{"compound": "CoNiSn₄(11-20) slab", "space_group": "R-3m, #166", "system": "6.5 Å thin film", "method": "PET-OMat-S (machine-learned potential)", "surface formation energy [J/m²]": 0.71}